Formula	Space group	Case	Functional	Result
Al₂Co₂Ir₂CuHf	P4̄m2	(001)-plane biaxial strain: -1.5%	PET-OMAD-S (machine-learned potential)	energy relative to the unstrained cell 3.022 meV/atom; mean in-plane stress, positive in tension -2.263 GPa
PtSn₂VSe₈	P3m1	under uniaxial strain of +1.6% in the [0001] direction	HSE06	magnetic moment 0.09 μB per atom